Computed values

1. scheelite LuNbO₄ in I4₁/a, -0.5% isotropic strain within the (001) plane: r2SCAN mean atomic volume 11.8 Å³ per atom
2. ordered In₀.₆Ga₀.₄As₀.₄Sb₀.₆ in R3m: r2SCAN mean atomic volume 30.0 Å³ per atom